{"compound": "Pd5Ge", "space_group": "No. 12", "method": "HSE06 hybrid DFT", "electronic DOS in a window of about ±0.4 eV centered on the Fermi energy [states/eV per atom]": 0.380}
{"compound": "Pd3CuO6", "space_group": "No. 146", "system": "neutral interstitial H, 40 atoms/cell", "method": "r2SCAN meta-GGA", "electronic DOS in a window of about ±0.4 eV centered on the Fermi energy [states/eV per atom]": 0.528}
{"compound": "Y4GaAsS2", "space_group": "No. 10", "system": "S-site P (site 2 of 2), substitution level 1/8", "method": "DFT (PBEsol)", "electronic DOS in a window of about ±0.4 eV centered on the Fermi energy [states/eV per atom]": 0.375}
{"compound": "Hf5Zn2Ga", "space_group": "No. 139", "method": "r2SCAN meta-GGA", "electronic DOS in a window of about ±0.4 eV centered on the Fermi energy [states/eV per atom]": 0.764}
{"compound": "Mg2Pd3Si", "space_group": "R-3m", "system": "Ge substituting for Si, 1 in 4", "method": "r²SCAN+SOC", "electronic DOS in a window of about ±0.4 eV centered on the Fermi energy [states/eV per atom]": 0.243}
{"compound": "ordered Hf0.5Zr0.5Ga3", "space_group": "No. 123", "method": "r2SCAN meta-GGA", "electronic DOS in a window of about ±0.4 eV centered on the Fermi energy [states/eV per atom]": 0.376}
{"compound": "Ca6AgGa5", "space_group": "No. 65", "system": "neutral interstitial Ca, 36 atoms/cell", "method": "DFT (PBEsol)", "electronic DOS in a window of about ±0.4 eV centered on the Fermi energy [states/eV per atom]": 0.504}
{"compound": "Hf2NbAl", "space_group": "No. 123", "system": "neutral Nb-on-Hf antisite, 32 atoms/cell", "method": "DFT (PBEsol)", "electronic DOS in a window of about ±0.4 eV centered on the Fermi energy [states/eV per atom]": 0.954}
{"compound": "ScTaCr4", "space_group": "F-43m", "method": "HSE06 hybrid DFT", "electronic DOS in a window of about ±0.4 eV centered on the Fermi energy [states/eV per atom]": 0.395}
{"compound": "In5N2PAs2", "space_group": "No. 8", "system": "As-site S, substitution level 1/6", "method": "DFT (PBEsol)", "electronic DOS in a window of about ±0.4 eV centered on the Fermi energy [states/eV per atom]": 0.127}
{"compound": "PtNi2Si3", "space_group": "No. 160", "system": "neutral Si-on-Pt antisite, 24 atoms/cell", "method": "LAK", "electronic DOS in a window of about ±0.4 eV centered on the Fermi energy [states/eV per atom]": 0.345}
{"compound": "Y2Au3Zn4Al", "space_group": "No. 21", "system": "Au-site Cu (8-fold site), substitution level 1/9", "method": "HISS", "electronic DOS in a window of about ±0.4 eV centered on the Fermi energy [states/eV per atom]": 0.375}